Hf2Zr3N5 (space group C2/m), neutral Hf vacancy, 30-atom cell
functional: PBEsol
density of states within about 0.4 eV of the Fermi level: 0.254 states/eV per atom

bcc Fe (space group Im-3m), (110) surface, 8.0 Å film
functional: PBEsol
remark: doubtful: it includes the strain energy of another functional's geometry
surface energy: 2.91 J/m2
measured: Fe (Im-3m): mean surface energy = 1.95 J/m²